* S at the Σ3 (112)[1-10] symmetric tilt grain boundary (coherent twin) in bcc Mo, substituting for Mo, 8.22 solute atoms per nm²: r2SCAN (remark: the solute changed the boundary's structure) shortest sulfur-molybdenum distance 2.43 Å, minimum S-S distance 2.73 Å, Bader charge qB of the S impurity -0.95 e, solute-induced expansion normal to the boundary (relative to the clean boundary) -0.40 Å
* amorphous HfO2 with 6.7 OH per nm², reaction Mo(C6H6)2 → Mo(C6H6)* + C6H6, 1.19 nm² cell: HSE06-D3(BJ)//r2SCAN+rVV10 (remark: r2SCAN+rVV10 missed its lab check on barriers; a lower path may exist; one patch of a glass that a learned potential made; the saddle covers only part of the step; the saddle may be that of another motion) reaction barrier from the adsorbed state 1.82 eV
* gas-phase reaction ZrCl3(hfac) → ZrCl3 + hfac, hfac: hexafluoroacetylacetonato: PBE0-D3(BJ) (remark: not checked against measurements) BDE_298 484.0 kJ/mol, entropy of reaction at 298 K and 1 bar 209 J/(mol K)
* H3O⁺-assisted Si–O bond cleavage by HF in the low-k organosilicate cluster model Si(OSiH3)2(CH3)-OSiH3 in aqueous solution, 3 further explicit waters, etchant at 1 mol/L, its parts already together, an alternative to the lowest path found, associative path: PBE0-D3(BJ)/SMD//B3LYP-D4 (remark: this method missed its lab check) activation free energy at 25 °C (largest rise from the reactants or any earlier minimum) 90.3 kJ/mol
* dissociative ionization of gaseous GaF(NH2) into Ga(NH2) + F⁺ + 2 e⁻ by electron impact: r2SCAN-D4//ωB97X-D3(BJ) (remark: not checked against measurements) 0 K thermochemical limit for the reaction 21.21 eV
* Al3 N4 Y1 [Cm], Cl_i defect, an ordered alloy: DD-RSH-CAM (remark: this charge state isn't settled) dNN(Cl–N) at q = +1 1.69 Å, dNN(Cl–N) at q = 0 2.23 Å, dNN(Cl–Al) at q = -1 2.30 Å
* aqueous-phase reaction of F⁻ with GeH(SiH3)(OH)-H (SiGe cluster model) that breaks the Ge-H bond, 3 further explicit waters, etchant at 1 mol/L, associative path: B3LYP-D4/C-PCM (remark: this method missed its lab check; rough, as its top isn't a saddle; ωB97M-V's barriers for Ge and SiGe are far above those from measured etch rates) Gibbs free energy increase at 25 °C between the two points that define the ωB97M-V barrier 160.8 kJ/mol
* scission of surface-bound CC(CF3)O into surface-bound CF3CO and a carbon adatom on Ir(111): harmonic transition-state theory on RPBE//rev-vdW-DF2 log10 of the forward rate constant in s⁻¹ at 200 °C 6.6, log10 of the forward rate constant in s⁻¹ at 300 °C 7.7, log10 of the forward rate constant in s⁻¹ at 400 °C 8.5, log10 of the backward rate constant in site⁻¹ s⁻¹ at 300 °C and unit coverages 5.8
* gas-phase reaction Al(CH3O)I2 → Al(CH3O)I + I: PBE0-D3(BJ) (remark: not checked against measurements) heat of reaction, ΔH, at 298 K 324.1 kJ/mol, entropy of reaction at 298 K and 1 bar 134 J/(mol K)
* the gas-phase dissociation SnCl3(OSiMe3) → SnCl3 + OSiMe3: PBE0-D3(BJ)//ωB97X-D3(BJ) (remark: not checked against measurements) dissociation energy at 0 K 3.70 eV
* clean Ge(001)-(2×1), reaction SiH3CH3(g) → SiH2CH3* + H* (dissociative adsorption) at the two atoms of one dimer (bare Ge and bare Ge), 2.56 nm² cell: transition-state theory on RPBE//r2SCAN+rVV10 (remark: r2SCAN+rVV10 missed its lab check on barriers) common logarithm of the barrier-crossing frequency per free site, in s⁻¹, from the gas at 1 Torr and 300 °C -5.1, common logarithm of the barrier-crossing frequency per free site, in s⁻¹, from the gas at 1 Torr and 400 °C -4.0, common logarithm of the barrier-crossing frequency per free site, in s⁻¹, from the gas at 1 Torr and 500 °C -3.2
* 4H-SiC, Vac_C defect, on the quasi-cubic site of C, net spin 0 μB at charge +2 and 1 μB at charge +1: HISS ΔQ (+2/+1) 1.69 amu^½ Å, largest single-atom relaxation between charge states +2 and +1 0.18 Å
* the reaction Hf(NH)Br* → Hf(NH)* + Br* on Hf/N-terminated HfN(100): rev-vdW-DF2 (remark: the program warned about an electronic state) dTS(Hf-Br), breaking bond 4.15 Å, magnitude of the TS imaginary frequency with the slab atoms held fixed 28 cm⁻¹, total net Bader charge of the adsorbed species in the TS geometry -0.82 e, ZPE difference between transition state and initial state -0.02 eV
* amorphous InGaZnO_x (In/Ga/Zn molar ratio 5/1/3), O atom (bonded to 2 In, 1 Ga and 1 Zn; 2.82 Å from the defect) at an O vacancy holding two H (charge +2; as one H on metal and a hydroxyl; the missing O was bonded to 3 In and 1 Ga; nearest metals Ga at 1.8 Å, In at 2.3 Å, In at 2.3 Å, In at 2.3 Å and In at 3.5 Å): r2SCAN (remark: such values missed their lab check; a learned potential made the glass) oxygen-17 quadrupolar coupling C_Q 2.29 MHz, quadrupolar asymmetry 0.41
* amorphous In-Zn oxide (In:Zn = 5:1), In atom (bonded to 6 O at 2.07 to 2.33 Å), defect-free, quenched sample 2: r2SCAN (remark: such values missed their lab check, which had only other elements; a learned potential made the glass) C_Q(¹¹⁵In) -185 MHz, quadrupolar asymmetry 0.61
* otherwise H-covered Si(001)-2×1, with one Ga atom just under the site, reaction B2H6(g) → BH3* + BH3(g) (dissociative adsorption) at the two atoms of one dimer (bare Si and bare Si), 2.36 nm² cell: r2SCAN+rVV10 (remark: not checked against measurements) adsorption energy before reaction (negative if bound) -0.30 eV, reaction energy from separated reactants to separated products 1.23 eV, ΔE_rxn from the separated reactants to the separated products, at the most favourable site found 0.36 eV